Calculated properties

r2SCAN+rVV10 predicts that WOCl₃ (space group P4₂nm, no. 102) has a density of 4.70 g/cc, a signed distance to the hull of all other phases (positive above) of -14 meV/atom and a cohesive energy of the solid of 4.52 eV/atom.
DFT (PBE) predicts that B₂O₃ (space group I-42d, no. 122) has a density of 1.04 g/cc, a signed distance to the hull of all other phases (positive above) of 18 meV/atom and a cohesive energy of the solid of 6.74 eV/atom. As measured, B2O3 (amorphous) has a density of 1.844 g/cm³ (291 to 298 K). As measured, B2O3 (phase not stated) has a cohesive energy of 754.43 kcal/mol (single crystal, atomization enthalpy at 298.15 K).
DFT (PBE) predicts that Ti3SnN (space group Pm-3m) has a density of 6.15 g/cc, a signed distance to the hull of all other phases (positive above) of 60 meV/atom, a cohesive energy of the solid of 5.73 eV/atom and an electronic DOS g(EF) of 1.38 per eV per atom.
r2SCAN meta-GGA gives NaHS (space group Cc, no. 9) a density of 1.41 g/cc and a cohesive energy of the solid of 2.93 eV/atom. Experimentally, NaHS (R-3m) has a density of 1.79 g/cm³ (given as specific gravity).
vdW-DF3-opt2 gives NbMoO3Br5 (space group P1) (no spin) a density of 4.19 g/cc.
r2SCAN+U gives CoReF6 (space group R-3) a density of 5.75 g/cc and a signed distance to the hull of all other phases (positive above) of -33 meV/atom.
r2SCAN+U predicts that LaCoO3 (space group Pnma) (no spin) has a density of 7.39 g/cc. Experiment gives LaCoO3 (R-3c) a density of 7280 kg/m³ (298 K, from lattice constants).
r2SCAN meta-GGA gives NiHfBC (space group P4/nmm, no. 129) a density of 10.37 g/cc, a cohesive energy of the solid of 6.89 eV/atom and an electronic DOS g(EF) of 0.491 per eV per atom.
r2SCAN meta-GGA predicts that Ra2PbMoO6 (space group I4/m) has a density of 8.51 g/cc, a signed distance to the hull of all other phases (positive above) of 62 meV/atom and a cohesive energy of the solid of 5.22 eV/atom.
r2SCAN meta-GGA gives HfHgO₃ (space group R-3c, no. 167) a density of 10.87 g/cc, a signed distance to the hull of all other phases (positive above) of 74 meV/atom and a cohesive energy of the solid of 5.44 eV/atom.
r2SCAN meta-GGA predicts that BAsH₂ (space group P2₁3, no. 198) has a density of 3.39 g/cc, a signed distance to the hull of all other phases (positive above) of 46 meV/atom and a cohesive energy of the solid of 3.45 eV/atom.
r2SCAN meta-GGA gives LaLi₃P₂ (space group P-3m1, no. 164) a density of 3.43 g/cc, a signed distance to the hull of all other phases (positive above) of -17 meV/atom and a cohesive energy of the solid of 3.73 eV/atom.
r2SCAN meta-GGA gives Bi₂Sr₃Te₃ (space group Pmm2, no. 25) a density of 5.90 g/cc, a signed distance to the hull of all other phases (positive above) of 104 meV/atom, a cohesive energy of the solid of 3.52 eV/atom and an electronic DOS g(EF) of 0.00 per eV per atom.
r2SCAN+rVV10 gives BiCaBr₂ (space group R-3m, no. 166) a density of 4.92 g/cc and a cohesive energy of the solid of 3.62 eV/atom.
DFT (PBE) gives Nb₃ScO₆ (space group P6₃22, no. 182) a density of 5.77 g/cc, a signed distance to the hull of all other phases (positive above) of -49 meV/atom and a cohesive energy of the solid of 7.08 eV/atom.
r2SCAN+rVV10 gives Pt₆Rb₇Sb₄ (space group R-3m, no. 166) a density of 7.46 g/cc, a cohesive energy of the solid of 3.56 eV/atom and an electronic DOS g(EF) of 0.42 per eV per atom.